First-principles data

crystal  symmetry  system  method  remark  result
InGaSSe  Pmn21  (100) surface, 3.9 Å film  LDA  -  conduction band minimum below the vacuum level 4.75 eV
Al1 Bi2 H2 In1 Rb2  Pm, no. 6  -  PBEsol+D3(BJ)  doubtful: it includes the strain energy of another functional's geometry  enthalpy of mixing ΔH_mix from the P3m1 end members RbInBiH and RbAlBiH 0.772 meV/atom
Pb2 Pt1  I4/mcm, no. 140  -  HISS+SOC  -  calculated band-gap energy 0.00 eV
Cr3 Hf2 W1  R-3m, no. 166  Zr atom occupying a Hf lattice site, 12.5% Zr  r2SCAN  -  lattice parameter a 5.072 Å; unit cell dimension c 12.59 Å; mean distance between the dopant and its 16 nearest neighbours 3.026 Å; change in cell volume per atom 0.260 %
ScFe4P2  P42/mnm  (001) surface, 8.8 Å film  r2SCAN  -  total magnetic moment per atom 1.48 μB/atom
Co3 Ni2 Pd1(110)  P4/mmm, no. 123  5.3 Å film  EAM (force field)  -  γ_surf 1.87 J/m²
Ge1 I2 La2  R-3m, no. 166  -  r²SCAN+D3(BJ)-ATM  -  average electron effective mass 0.47 mₑ
Y2ZrN3  I4/mmm  La substituting for Y, 1 in 10  HSE06  -  DOS within ~0.4 eV of EF 0.162 states/eV per atom
L21 MnCu2In(110)  -  8.6 Å film  AM05  -  work function φ 4.16 eV
Mo1 V8(101)  I4/mmm, no. 139  11.3 Å film  r²SCAN+SOC  -  DOS within ~0.2 eV of EF 1.275 states/eV per atom
Co4 Ge1 Mn4 Si3  Pm, no. 6  -  PET-OMat-S (machine-learned potential)  -  atomic volume 12.2 A^3/atom
Cu5In  Cmmm  (100) surface, 7.6 Å film  r²SCAN+SOC  doubtful  DOS within ~0.2 eV of EF 0.333 states/eV per atom
Cu3 Pt2(001)  P42/m, no. 84  7.6 Å film  PBEsol  -  γ_surf 2.06 J/m²
P1 S2 Se3 Y6  C2/m, no. 12  neutral N at an interstitial site, 36-atom cell, from the pure elements  PBEsol  -  E_f -0.02 eV
Al3 B2 Fe4  P4/mmm, no. 123  Zn atom occupying an Al lattice site (next to 2 Al, 4 B and 8 Fe), 1 in 12  PBEsol  -  energy of substitution 1.43 eV
Al1 Co3 Ge2 Ti2 W1  Pm, no. 6  -  PBEsol  -  DOS within ~0.4 eV of EF 0.831 states/eV per atom; spin polarization near the Fermi level -0.19 %; highest spin magnetic moment among all atomic sites 0.267 Bohr magnetons
Mo3 Nb2 Ta1(100)  Pmma, no. 51  9.1 Å film  HSE06  doubtful: it includes the strain energy of another functional's geometry  γ_surf 2.72 J/m²
BaCaN4  C2  neutral Ca vacancy, 24-atom cell  OFR2  -  DOS within ~0.4 eV of EF 0.476 states/eV per atom
Sc2RuZn2  I4/mmm  (101) surface, 9.4 Å film  HSE06  -  calculated band-gap energy 0.00 eV
Ba1 Mn1 Ni1 P2  I-4m2, no. 119  -  r2SCAN  -  lattice parameter a 3.771 Å; unit cell dimension c 12.71 Å; density 5.751 g cm⁻³; mean NN distance 2.445 Å; average distance d_avg from Ni to the 4 nearest atoms 2.222 Å
Be1 Na1 P1(100)  P4/nmm, no. 129  5.6 Å film  PBEsol  -  γ_surf 0.71 J/m²
Ge3 In1 Pt4 Y2  C222, no. 21  Si atom occupying a Ge lattice site (8-fold site), 1 in 9  PBEsol  -  DOS within ~0.4 eV of EF 0.535 states/eV per atom
Co1 Pt2 Zr1  -  film, in (100) orientation,, about 8 Å thick ({110} on the underlying tetragonal axes), with Fe for the outermost Co  PBEsol+DMFT  -  largest paramagnetic-state d-shell local moment at long times 2.816 Bohr magnetons; largest equal-time local magnetic moment of any d shell 2.922 Bohr magnetons
MoWRh6Al4  I4/mmm  -  HSE12s  -  DOS within ~0.4 eV of EF 0.252 states/eV per atom; enthalpy of mixing ΔH_mix from the P4/mmm end members WRh3Al2 and MoRh3Al2 -2.014 meV/atom